DFT results

bare Cu(110), ordered monolayer of the carboxylic acid C11H5F17O2 (R-COOH → RCOO* + ½ H2, R = 1H,1H,2H,2H-perfluorodecyl), 3.19 molecules per nm², 2 per cell
functional: rev-vdW-DF2
remark: this kind of calculation missed its lab check
monolayer thickness (from the uncoated surface's top atom to the molecules', not counting H): 13.9 Å

bare Al(111) surface, ordered monolayer of the alkyne C10H18 (R-C≡CH → RCC* + ½ H2, R = octyl), coverage 4.84 molecules nm⁻², 1 per surface cell
functional: rev-vdW-DF2
remark: this kind of calculation missed its lab check
monolayer thickness (from the uncoated surface's top atom to the molecules', not counting H): 10.8 Å